Calculated properties

1. otherwise H-terminated Si(110), reaction SiH2I2(g) → SiH2I* + I* (dissociative adsorption) at two bonded surface atoms (bare Si and bare Si), 1.25 nm² cell: HSE06-D3(BJ)//r²SCAN+rVV10 (remark: not checked against measurements) E_ads before reaction (negative = bound) -0.93 eV, reaction energy from separated reactants to product -3.02 eV